Task: estimate the r2SCAN result for SrLa3O4Se3(0 1 0) surface (Amm2, orthorhombic) (SrLa3O4Se3 termination above SrLa3O4Se3).
Answer: surface energy 0.84 J/m²

Q: What does r2SCAN give for pyrochlore Lu2Ti2O7(1 1 0) surface (a half layer of LuTi termination above 2 O)?
A: The surface energy is 1.07 J/m².

Q: What does r2SCAN give for AlZrSbO6(1 1 0) surface (P4_2nm, tetragonal) (2 O termination above O)?
A: The surface energy is 1.26 J/m².

Task: estimate the r2SCAN+rVV10 result for the (100) surface of BaPtAs (P213) (ending in Pt over Ba).
Answer: surface energy 0.90 J/m²

Q: What does r2SCAN give for the (10-11) surface of LaF3 (P63/mmc) (ending in F over 2 F)?
A: The surface energy is 0.71 J/m².

Task: estimate the r2SCAN result for Cu5Sn2S7(0 0 1) surface (C2, monoclinic) (a half layer of Cu termination above S).
Answer: surface energy 0.53 J/m²

Task: estimate the r2SCAN+U result for Ba4Mn3O10(0 1 0) surface (Cmce, orthorhombic) (BaO termination above Mn).
Answer: surface energy 0.71 J/m²

Task: estimate the r2SCAN result for La5Rh2(1 0 0) surface (C2/c, monoclinic) (La termination above Rh).
Answer: surface energy 0.79 J/m²

Task: estimate the r2SCAN result for Ba3ZnNb2O9(0001) surface (P-3m1, trigonal) (a half layer of Zn termination above BaO3).
Answer: surface energy 0.96 J/m²

Q: What does r2SCAN give for Hf2GaN(10-11) surface (R-3m, rhombohedral) (a half layer of Ga termination above Hf)?
A: The surface energy is 1.96 J/m².

Q: What does r2SCAN give for YFeCo3B(10-11) surface (P6/mmm, hexagonal) (a half layer of Y termination above Fe)?
A: The surface energy is 2.20 J/m².

Task: estimate the r2SCAN+rVV10 result for Zr5Te6(10-10) surface (P-3m1, trigonal) (Te termination above 2 Te, 2 Zr and Zr).
Answer: surface energy 0.89 J/m²

Task: estimate the r2SCAN result for Mg2Si2AsP3(3 0 -1) surface (C2, monoclinic) (P termination above Mg2Si2AsP).
Answer: surface energy 0.87 J/m²

Q: What does r2SCAN give for chalcopyrite BeSiP2(0 0 1) surface (a half layer of P termination above BeSi)?
A: The surface energy is 1.53 J/m².

Q: What does r2SCAN give for TbMgSn(0 0 1) surface (I4/mmm, tetragonal) (Tb termination above Sn)?
A: The surface energy is 0.81 J/m².

Task: estimate the r2SCAN result for the (0001) surface of Ni2Ge (P63/mmc) (ending in half a plane of Ni over NiGe).
Answer: surface energy 1.49 J/m²

Task: estimate the r2SCAN result for the (10-11) surface of CaMg2N2 (P-3m1) (ending in Mg over N).
Answer: surface energy 1.04 J/m²

Task: estimate the r2SCAN result for LaMgRh(1 0 0) surface (Pnma, orthorhombic) (a half layer of Mg termination above a half layer of Mg and La).
Answer: surface energy 0.91 J/m²

Task: estimate the r2SCAN result for BaZnSbF(1 0 2) surface (P4/nmm, tetragonal) (ZnF termination above Sb).
Answer: surface energy 0.40 J/m²

Task: estimate the r2SCAN result for ordered Mg0.5Zn1.5Ga(0 1 1) surface (Immm, orthorhombic) (Zn termination above Mg).
Answer: surface energy 0.83 J/m²

Task: estimate the r2SCAN result for the (0001) surface of ScRe2 (P63/mmc) (ending in half a plane of Re over Sc).
Answer: surface energy 2.71 J/m²

Task: estimate the r2SCAN result for Ti3VC4(2 0 1) surface (Cmmm, orthorhombic) (Ti3VC4 termination above Ti3VC4).
Answer: surface energy 1.56 J/m²

Q: What does r2SCAN+rVV10 give for HfTe3(1 0 -1) surface (P2_1/m, monoclinic) (Te termination above 2 Te)?
A: The surface energy is 0.31 J/m².

Task: estimate the r2SCAN result for Sr11In3Ga4(1 1 0) surface (Fm-3m, cubic) (2 In termination above 2 Sr and 4 Sr).
Answer: surface energy 0.51 J/m²